First-principles data

gaseous FeI3⁻ (quintet, anion of: iron triiodide) was studied in ωB97X-D3(BJ), where its distance from central Fe to ligand I equals 2.552 angstrom and its bond angle ∠(I–Fe–I) equals 120 degrees.
Within r2SCAN+rVV10, tetragonal (P42/nmc) HfO2 with Sr on 3.12% of the cation sites and compensating vacancies on 1.56% of the O sites (clamped to the polar phase's (111) plane at +1% biaxial strain, in its own lowest orientation, one quasi-random Hf31SrO63 cell) (remark: this method missed its lab check; the tetragonal cell is distorted, and is tetragonal only on average) is found to have an energy above the polar Pca2_1 film of 37.0 meV per formula unit.